formula  symmetry  system  theory  vacuum work function [eV]
LaGeH  Pnma  (111) surface  DFT-r2SCAN  3.8
thulium lead carbide Tm3PbC  Pm-3m  (110) face  DFT-r2SCAN  2.9
(210)-oriented B2 ZrZn surface  -  -  DFT-r2SCAN  3.9
ZrBi  Cmcm  (010) surface  DFT-r2SCAN  4.3
(100)-oriented intermetallic NdZnBi2 surface  P4/nmm  -  r²SCAN+rVV10  4.0
(110)-oriented intermetallic Mg2IrAl surface  F-43m  -  DFT-r2SCAN  4.0
maslovite (BiPtTe)  -  (210) face  r²SCAN+rVV10  4.5
kravtsovite (PdAg2S)  -  (010) face  r²SCAN+rVV10  4.6
yttrium arsenide Y4As3  R-3m  (01-18) face  r²SCAN+rVV10  3.4
(10-11)-oriented intermetallic Er2Fe3Al surface  R-3m  -  DFT-r2SCAN  2.8
uranium iridium boride UIr3B2  P6/mmm  (21-31) face  DFT-r2SCAN  4.2
thulium mercury oxide TmHgO  P4/nmm  (103) face  DFT-r2SCAN  3.3
sodium zinc antimonide NaZnSb2  Pmmn  (102) face  r²SCAN+rVV10  4.5
Er5Ni3Al3Ge4  Pmmn  (102) surface, no spin  DFT-r2SCAN  4.0
rubidium indium arsenide Rb3In2As2  Immm  (013) face  r²SCAN+rVV10  2.4
lithium ytterbium antimonide LiYbSb  Pnma  (101) face  r²SCAN+rVV10  3.3
Ti5In4Al  P4/mmm  (105) surface  DFT-r2SCAN  4.2
(112)-oriented intermetallic NiIr3 surface  I4/mmm  -  r²SCAN+rVV10  5.4
lanthanum cobalt germanide LaCoGe  P4/nmm  (001) face  DFT-r2SCAN  2.0
(11-2)-oriented intermetallic Ta3Ni7 surface  C2/m  no spin  r²SCAN+rVV10  4.7
calcium cobalt silicide CaCo2Si2  I4/mmm  (105) face, no spin  DFT-r2SCAN  3.3
lanthanum bismuth selenide La3Bi2Se  P-3m1  (10-13) face  r²SCAN+rVV10  3.1
plutonium ruthenium boride PuRuB4  Cmmm  (110) face  DFT-r2SCAN  3.9
La2Pd6H  Fm-3m  (331) surface  DFT-r2SCAN  3.3
(100)-oriented Zr2CO surface  C2/c  -  DFT-r2SCAN  3.4
MnNi3Ga  C2/c  (001) surface  DFT-r2SCAN  4.8
Ti4VN4  I4/m  (001) surface  DFT-r2SCAN  3.0
scandium hafnium nitride Sc3Hf3N5  C2/m  (101) face  DFT-r2SCAN  2.6
(210)-oriented beta-Mn-type Mo3Co2N surface  -  -  DFT-r2SCAN  4.0
Sc4HfN4  R-3m  (10-14) surface  DFT-r2SCAN  2.7
(110)-oriented intermetallic Zr3Ir surface  I-42m  -  DFT-r2SCAN  3.5
D019 Fe3Sn  P63/mmc  (21-30) surface  DFT-r2SCAN  4.3